Task: estimate the HSE06 hybrid DFT result for N at the O position in IGZO (P2/m) (Ga and Zn ordered in rows, charge 0, spin 1/2, on the O site with 2 Ga and 2 Zn at a mean 2.03 Å, about Cs symmetry, nucleus: In with 6 O at 2.14 to 2.22 Å, 3.22 Å from the atom with the most spin).
Answer: quadrupolar coupling constant CQ of ¹¹⁵In 152 MHz, asymmetry of the EFG tensor 0.87, spin-up minus spin-down electron count in the atom's Voronoi cell -0.001 electrons, Ns↑ − Ns↓ in the atom's PAW sphere -0.001 electrons and atomic p spin population ρp (PAW sphere) -0.001 electrons